Q: What does DFT (r2SCAN) give for tantalum(III) nitride [P-62m, No. 189] (ε polymorph, pulled along [2-1-10] with the five other stress components held at zero)?
A: The effective elastic modulus of the slowest sound wave at tensile strain ε = 17.5% is 55.9 GPa.

Q: What does r2SCAN+rVV10 give for elemental phosphorus [Cmce, No. 64] (A17 type, a < c < b, [100] tensile loading with all other stress components relaxed)?
A: The effective elastic modulus of the slowest sound wave at tensile strain ε = 15% is 20.0 GPa and the effective elastic modulus of the slowest sound wave at tensile strain ε = 20% is 19.8 GPa.

Task: estimate the DFT (r2SCAN) result for NiSi [Pnma] (MnP-type structure, axes b < a < c, in hydrostatic tension).
Answer: ρv² of the softest acoustic branch in the long-wave limit (mean linear strain ε = 6%) 36.6 GPa

Q: What does DFT (r2SCAN) give for scandium trialuminide [Pm-3m, No. 221] (L12 phase, under P = −2 GPa, tensile loading along [100], remaining stress components relaxed, stress and strain referred to the hydrostatic state) (remark: past the first instability in r2SCAN)?
A: The effective elastic modulus of the slowest sound wave at tensile strain ε = 12.5% is -1.3 GPa, the effective elastic modulus of the slowest sound wave at tensile strain ε = 15% is 0.4 GPa and the effective elastic modulus of the slowest sound wave at tensile strain ε = 22.5% is 6.8 GPa.

Q: What does DFT (r2SCAN) give for platinum dialuminide [Fm-3m, No. 225] (fluorite, sheared on the (110) plane in the [1-10] direction, all other stresses relaxed to zero) (remark: past the first instability in r2SCAN)?
A: The stiffness of the softest long-wavelength acoustic mode at a shear strain of 14% is -14.2 GPa, the stiffness of the softest long-wavelength acoustic mode at a shear strain of 17.5% is -31.0 GPa, the stiffness of the softest long-wavelength acoustic mode at a shear strain of 28% is -42.2 GPa and the stiffness of the softest long-wavelength acoustic mode at a shear strain of 42% is -105.2 GPa.